DFT results

GeH₃Cl in Cmc2₁, no. 36, pressure: 2 GPa | HSE06+D3 | largest Ge–ligand distance in the first coordination shell: 1.509 Å | volume change: -17.07 %
Al₄Cu₂Ir in Cmmm, no. 65 | MACE-MPA-0 (machine-learned potential) | VRH shear modulus G: 76.05 GPa | VRH-averaged elastic modulus E: 195.2 GPa | Poisson's ratio (Voigt–Reuss–Hill average): 0.283 | longitudinal acoustic velocity (polycrystalline average): 6.019 km s⁻¹ | transverse elastic wave velocity in the polycrystal: 3.310 km s⁻¹ | Θ_D (elastic): 449.4 K
Rb₂Si₃Te₅ in C2/m, no. 12 | DFT-PBEsol | mean atomic volume: 33.8 Å³ per atom
TaCu in Cmcm | OFR2 | density of states within about 0.2 eV of the Fermi energy: 0.698 states/eV per atom | average Fermi velocity: 3.735 10⁵ m/s